At the PBEsol at r2SCAN's lattice level, the Hᵢ–Pd(Si) center in Si (charge 0, C1 symmetry, local vibrational mode: the highest of 2, mainly a stretch of Pd-H) shows an ω_harm (64-site cell, 1 k-point) of 1614 cm⁻¹.